First-principles data

r2SCAN meta-GGA run on LaNb on amorphous SiO2 (remark: a learned potential made the glass) finished: effective gate work function φm,eff = 3.080 eV, vacuum work function of the separated metal slab = 2.684 eV
r2SCAN meta-GGA run on Ta3W on amorphous HfSiO4 (remark: a learned potential made the glass; this method failed a lab check: effective work function on HfO₂) finished: effective gate work function φm,eff = 4.196 eV
r2SCAN meta-GGA run on Ni3Ga/a-Al2O3 gate stack (remark: a learned potential made the glass; this method failed a lab check: effective work function on HfO₂) finished: effective gate work function φm,eff = 4.253 eV
r2SCAN meta-GGA run on BiLa/a-Al2O3 gate stack (remark: a learned potential made the glass; this method failed a lab check: effective work function on HfO₂) finished: effective gate work function φm,eff = 3.371 eV
r2SCAN meta-GGA run on Tl/a-SiO2 gate stack (remark: a learned potential made the glass) finished: effective gate work function φm,eff = 3.596 eV, vacuum work function of the separated metal slab = 3.435 eV, work of adhesion Wad for rigid separation = 0.140 J m-2
r2SCAN meta-GGA run on NiTa/a-HfSiO4 gate stack (remark: a learned potential made the glass; this method failed a lab check: effective work function on HfO₂) finished: effective gate work function φm,eff = 4.291 eV
r2SCAN meta-GGA run on In3La/a-Al2O3 gate stack (remark: a learned potential made the glass; this method failed a lab check: effective work function on HfO₂) finished: effective gate work function φm,eff = 3.719 eV
r2SCAN meta-GGA run on crystalline TiN on amorphous ZrO2 with 2 O/nm² between them (remark: a learned potential made the glass; this method failed its lab check) finished: effective gate work function φm,eff = 4.103 eV
r2SCAN meta-GGA run on Ag3Nb/a-HfO2 gate stack (remark: a learned potential made the glass; this method failed a lab check: effective work function on HfO₂) finished: effective gate work function φm,eff = 3.945 eV
r2SCAN meta-GGA run on crystalline Al3Re/a-HfO2 gate stack (remark: a learned potential made the glass; this method failed its lab check) finished: effective gate work function φm,eff = 3.656 eV
r2SCAN meta-GGA run on crystalline Zr3TaN4/a-Al2O3 gate stack, with 2 O/nm² at the interface (remark: a learned potential made the glass; this method failed its lab check) finished: effective gate work function φm,eff = 3.929 eV
r2SCAN meta-GGA run on Ta3Ca/a-ZrO2 gate stack (remark: a learned potential made the glass; this method failed a lab check: effective work function on HfO₂) finished: effective gate work function φm,eff = 3.590 eV
r2SCAN meta-GGA run on crystalline HfNbN2 on amorphous Al2O3 with 4.5 O/nm² between them (remark: a learned potential made the glass; this method failed its lab check) finished: effective gate work function φm,eff = 4.705 eV
r2SCAN meta-GGA run on crystalline NbRe/a-ZrO2 gate stack (remark: a learned potential made the glass; this method failed its lab check) finished: effective gate work function φm,eff = 3.919 eV
r2SCAN meta-GGA run on crystalline HfZrC2/a-Al2O3 gate stack (remark: a learned potential made the glass; this method failed its lab check) finished: effective gate work function φm,eff = 4.649 eV
r2SCAN meta-GGA run on crystalline TiZrN2/a-HfSiO4 gate stack, with 7 O/nm² at the interface (remark: a learned potential made the glass; this method failed its lab check) finished: effective gate work function φm,eff = 5.053 eV
r2SCAN meta-GGA run on In3Ta on amorphous HfO2 (remark: a learned potential made the glass; this method failed a lab check: effective work function on HfO₂) finished: effective gate work function φm,eff = 3.964 eV
r2SCAN meta-GGA run on crystalline V3ZrN4/a-Al2O3 gate stack, with 2 O/nm² at the interface (remark: a learned potential made the glass; this method failed its lab check) finished: effective gate work function φm,eff = 4.288 eV
r2SCAN meta-GGA run on crystalline Hf3AlN4 on amorphous Al2O3 with 7 O/nm² between them (remark: a learned potential made the glass; this method failed its lab check) finished: effective gate work function φm,eff = 4.218 eV
r2SCAN meta-GGA run on crystalline W3MoN4/a-ZrO2 gate stack, with 4.5 O/nm² at the interface (remark: a learned potential made the glass; this method failed its lab check) finished: effective gate work function φm,eff = 4.802 eV
r2SCAN meta-GGA run on In on amorphous SiO2 (remark: a learned potential made the glass) finished: effective gate work function φm,eff = 3.839 eV, vacuum work function of the separated metal slab = 3.899 eV, work of adhesion Wad for rigid separation = 0.039 J m-2
r2SCAN meta-GGA run on crystalline W3Zn/a-HfSiO4 gate stack, with 2 O/nm² at the interface (remark: a learned potential made the glass; this method failed its lab check) finished: effective gate work function φm,eff = 4.381 eV
r2SCAN meta-GGA run on crystalline Hf3NbN4 on amorphous ZrO2 with 4.5 O/nm² between them (remark: a learned potential made the glass; this method failed its lab check) finished: effective gate work function φm,eff = 4.118 eV
r2SCAN meta-GGA run on crystalline W3YN4/a-HfO2 gate stack, with 4.5 O/nm² at the interface (remark: a learned potential made the glass; this method failed its lab check) finished: effective gate work function φm,eff = 4.320 eV
r2SCAN meta-GGA run on crystalline TiV/a-ZrO2 gate stack, with 2 O/nm² at the interface (remark: a learned potential made the glass; this method failed its lab check) finished: effective gate work function φm,eff = 3.713 eV
r2SCAN meta-GGA run on crystalline PdW/a-ZrO2 gate stack, with 2 O/nm² at the interface (remark: a learned potential made the glass; this method failed its lab check) finished: effective gate work function φm,eff = 4.298 eV
r2SCAN meta-GGA run on Pb/a-SiO2 gate stack (remark: a learned potential made the glass) finished: effective gate work function φm,eff = 3.818 eV, vacuum work function of the separated metal slab = 3.863 eV, work of adhesion Wad for rigid separation = 0.042 J m-2
r2SCAN meta-GGA run on crystalline Mo3Ru on amorphous Al2O3 with 7 O/nm² between them (remark: a learned potential made the glass; this method failed its lab check) finished: effective gate work function φm,eff = 4.820 eV
r2SCAN meta-GGA run on Zr3Hf/a-HfSiO4 gate stack (remark: a learned potential made the glass; this method failed a lab check: effective work function on HfO₂) finished: effective gate work function φm,eff = 3.980 eV
r2SCAN meta-GGA run on crystalline Lu/a-HfO2 gate stack (remark: a learned potential made the glass; this method failed its lab check) finished: effective gate work function φm,eff = 3.410 eV
r2SCAN meta-GGA run on largely disordered Pb3W/a-ZrO2 gate stack, with 7 O/nm² at the interface (remark: a learned potential made the glass; this method failed its lab check) finished: effective gate work function φm,eff = 4.488 eV
r2SCAN meta-GGA run on IrTc/a-Al2O3 gate stack (remark: a learned potential made the glass; this method failed a lab check: effective work function on HfO₂) finished: effective gate work function φm,eff = 4.564 eV